defective SrTiO3 in the perovskite structure with 1 O vacancy and 2 Ti-site Ga per 4 f.u. (lowest arrangement found, stress-free, space group Amm2) was studied in PBEsol (remark: not checked against measurements), where its calculated band gap equals 3.0 eV. Within HSE06, Ge-substituted Hf0.25Zr0.75O2 with the tetragonal P42/nmc structure and an Ge cation fraction of 6.25% (σ = 0, single SQS configuration, Zr23Hf7Ge2O64) (remark: not checked against measurements) is found to have a calculated band gap (counting any defect levels) of 5.9 eV. Within HSE06, polar orthorhombic (Pca21) ZrO2 with Se on 6.25% of the anion sites (Zr32O60Se4 periodic cell, no epitaxial constraint, relaxed lattice) (remark: not checked against measurements) is found to have a calculated band gap (counting any defect levels) of 3.2 eV. Within LDA, monoclinic (P21/c) ZrO2 with La on 6.25% of the cation sites, Ga on 6.25% of the cation sites and compensating vacancies on 3.12% of the O sites (stress-free, one quasi-random Zr28La2Ga2O62 cell) (remark: not checked against measurements) is found to have a calculated band gap (counting any defect levels) of 3.7 eV. RP-phase Ca3Ti2O7 ((001) film at +2% biaxial strain, space group Cmc21) was studied in LDA (remark: not checked against measurements), where its calculated band gap equals 2.5 eV. Within HSE06 on r2SCAN+rVV10 geometries, polar orthorhombic (Pca21) ZrO2 with Ce on 6.25% of the cation sites ((001) film, biaxial strain ε = +1%, one Zr30Ce2O64 quasirandom cell, lowest-lying unconstrained +P to −P path found, 32 f.u.) is found to have a calculated band gap (at the transition state) of 4.1 eV. Within HSE06 on r2SCAN+rVV10 geometries, Ge-substituted rutile TiO2 (1 Ge_Ti per 8-f.u. cell) ((101) layer lattice-matched to SnO2 by in-plane strain, P1 symmetry) (remark: not checked against measurements) is found to have a calculated band gap of 3.7 eV. Within HSE06 on r2SCAN+rVV10 geometries, cation-codoped polar orthorhombic HfO2 containing Al (6.25% of cation sites) and Ta (6.25% of cation sites) (zero stress, single Hf28Al2Ta2O64 SQS cell, homogeneous polarization switching with polar and spacer layers interchanged) is found to have a calculated band gap (at the transition state) of 5.7 eV. RP-phase Ba2HfO4 ((001)-oriented film under 0% biaxial strain, space group I4/mmm) was studied in DD-PBE0 on r2SCAN+rVV10 geometries (remark: not checked against measurements), where its calculated band gap equals 5.4 eV. the tetragonal P42/nmc phase of HfO2 with 75% Zr on cation sites, the dopants filling neighbouring cation planes one after another, planes normal to the polar phase's c axis (Zr24Hf8O64 periodic cell, no epitaxial constraint, relaxed lattice) was studied in r²SCAN, where its calculated band gap (counting any defect levels) equals 4.7 eV. Ce:HfO2 in the non-polar Pbcn phase, 6.25% Ce on cation sites (epitaxially strained to the (111) plane of the polar phase at +2% biaxial strain, in its own lowest-energy orientation, single Hf30Ce2O64 SQS) was studied in HSE06 on r2SCAN+rVV10 geometries (remark: not checked against measurements), where its calculated band gap (counting any defect levels) equals 4.0 eV. gallium-doped HfO2 in the polar Pca2_1 phase, Ga on 18.8% of cation sites with compensating V_O on 4.69% of O sites (zero stress, single Hf26Ga6O61 SQS, homogeneous polarization switching via Pbcm, O ions crossing the cation planes) was studied in HSE06 on r2SCAN+rVV10 geometries, where its calculated band gap (at the transition state) equals 4.9 eV. TiO2:Al (rutile, 2 Al_Ti + 1 V_O in 16 f.u.) (lowest arrangement found, (101) film at 0% biaxial strain, space group Fmm2) was studied in DD-PBE0 on r2SCAN+rVV10 geometries (remark: not checked against measurements; functionals give different space groups; for one orientation of the dopants), where its calculated band gap equals 3.3 eV. Within HSE06 on r2SCAN+rVV10 geometries, the 180° domain wall on (10-10) in R3c LiTaO3 (the X wall, at -1% biaxial strain across the polar axis) (remark: not checked against measurements) is found to have a calculated band gap (of a single domain, on the supercell's k-mesh) of 5.5 eV, a calculated band gap (with the walls, on the supercell's k-mesh) of 5.1 eV, an upward shift of the valence band top from its single-domain position of 0.05 eV and a conduction band offset relative to a single domain of -0.36 eV. wurtzite GaN with Zn on 12.5% of the cation sites and Zr on 12.5% of the cation sites (stress-free, one quasi-random Ga36Zn6Zr6N48 cell) was studied in HSE06 on r2SCAN+rVV10 geometries (remark: this method missed its lab check), where its calculated band gap (counting any defect levels) equals 2.6 eV. Within HSE06 on r2SCAN+rVV10 geometries, Lu-doped wurtzite AlN with Lu on 33.3% of cation sites ((0001)-oriented film at -2% epitaxial strain, biaxial, one Al32Lu16N48 special quasirandom structure, uniform switching through the hexagonal layered (h-BN-type) phase) is found to have a calculated band gap (at the transition state) of 2.9 eV. Within r2SCAN+rVV10, monoclinic ZrO2, space group P21/c, with Al on 6.25% and Ta on 6.25% of cation sites (epitaxially strained to the (001) plane of the polar phase at -2% biaxial strain, in its own lowest-energy orientation, single Zr28Al2Ta2O64 SQS) (remark: not checked against measurements) is found to have a calculated band gap (counting any defect levels) of 4.0 eV. Within HSE06 on r2SCAN+rVV10 geometries, zinc blende GaN doped with 33.3% Nd on the cation sites (σ = 0, single SQS configuration, Ga32Nd16N48) (remark: this method missed its lab check; 4f levels left out) is found to have a calculated band gap (counting any defect levels) of 2.7 eV. Within r2SCAN+rVV10, the 180° domain wall on (11-20) in wurtzite GaP (the armchair inversion boundary) (remark: not checked against measurements; small changes of the gap are unreliable) is found to have a calculated band gap (of a single domain, on the supercell's k-mesh) of 1.7 eV, a calculated band gap (with the walls, on the supercell's k-mesh) of 1.7 eV, an upward shift of the valence band top from its single-domain position of -0.03 eV and a conduction band offset relative to a single domain of -0.03 eV. Sn:HfO2 in the antipolar Pbca phase, 25 cation% Sn (σ = 0, single SQS configuration, Hf24Sn8O64) was studied in HSE06 on r2SCAN+rVV10 geometries (remark: not checked against measurements), where its calculated band gap (counting any defect levels) equals 5.0 eV. Within HSE06 on r2SCAN+rVV10 geometries, wurtzite AlN with Sc on 50% of the cation sites ((0001) film at +1% biaxial strain, one quasi-random Al24Sc24N48 cell, uniform polarization reversal through the layered hexagonal structure) is found to have a calculated band gap (at the transition state) of 2.1 eV. monoclinic (P21/c) ZrO2 with Sr on 6.25% of the cation sites and compensating vacancies on 3.12% of the O sites, with the dopants filling adjacent cation planes in turn, normal to the polar phase's c axis (stress-free, Zr30Sr2O62 cell) was studied in HSE06 (remark: not checked against measurements), where its calculated band gap (counting any defect levels) equals 5.3 eV. Within PBEsol, monoclinic (P21/c) ZrO2 with Y on 6.25% of the cation sites and compensating vacancies on 1.56% of the O sites (clamped to the polar phase's (001) plane at 0% biaxial strain, in its own lowest orientation, one quasi-random Zr30Y2O63 cell) (remark: not checked against measurements) is found to have a calculated band gap (counting any defect levels) of 3.6 eV. Within HSE06 on r2SCAN+rVV10 geometries, layered hexagonal Al0.67Sc0.33N doped with 16.7 cat% La, held flat (+3% biaxial strain relative to the wurtzite phase's (0001) plane, one Al24Sc16La8N48 SQS cell) (remark: this method missed its lab check) is found to have a calculated band gap (counting any defect levels) of 2.0 eV.